First-principles data

single magnesium adatom at a close-packed step of Ta(110); DFT (PBEsol) (remark: the same calculation in r2SCAN+rVV10 missed its lab check on barriers); hopping barrier on the upper terrace: 0.125 eV; hopping barrier along the step's foot: 0.146 eV; barrier for descending the step by a hop, from its upper edge: 0.513 eV; Ehrlich-Schwoebel barrier by a hop (descent saddle less terrace saddle): 0.503 eV
single magnesium adatom at a close-packed step of Au(100); RPBE (remark: the same calculation in r2SCAN+rVV10 missed its lab check on barriers); hopping barrier on the upper terrace: 0.641 eV; hopping barrier along the step's foot: 0.392 eV; barrier for descending the step by a hop, from its upper edge: 0.795 eV; Ehrlich-Schwoebel barrier by a hop (descent saddle less terrace saddle): 0.203 eV; barrier for descending the step by exchange, from its upper edge: 0.126 eV; Ehrlich-Schwoebel barrier by exchange (descent saddle less terrace saddle): -0.465 eV
a single Sb adatom at a B step (with a triangular microfacet) of Hf(0001); DFT (PBEsol) (remark: the same calculation in r2SCAN+rVV10 missed its lab check on barriers); hopping barrier on the upper terrace: 0.097 eV; hopping barrier along the step's foot: 0.401 eV; barrier for descending the step by a hop, from its upper edge: 0.698 eV; Ehrlich-Schwoebel barrier by a hop (descent saddle less terrace saddle): 0.679 eV; barrier for descending the step by exchange, from its upper edge: 0.089 eV; Ehrlich-Schwoebel barrier by exchange (descent saddle less terrace saddle): 0.070 eV
adsorbed Pt monomer at a type-B step (triangular microfacet) on Al(111); DFT (PBEsol) (remark: the same calculation in r2SCAN+rVV10 missed its lab check on barriers; the adatom is metastable, as it's lower once it enters or rearranges the surface); hopping barrier on the upper terrace: 0.139 eV; hopping barrier along the step's foot: 0.504 eV; barrier for descending the step by a hop, from its upper edge: 0.623 eV; Ehrlich-Schwoebel barrier by a hop (descent saddle less terrace saddle): 0.521 eV; barrier for descending the step by exchange, from its upper edge: 0.032 eV; Ehrlich-Schwoebel barrier by exchange (descent saddle less terrace saddle): -0.070 eV
adsorbed Cu monomer at a type-B step (triangular microfacet) on Os(0001); DFT (PBEsol) (remark: the same calculation in r2SCAN+rVV10 missed its lab check on barriers); hopping barrier on the upper terrace: 0.168 eV; hopping barrier along the step's foot: 0.526 eV; barrier for descending the step by a hop, from its upper edge: 0.468 eV; Ehrlich-Schwoebel barrier by a hop (descent saddle less terrace saddle): 0.314 eV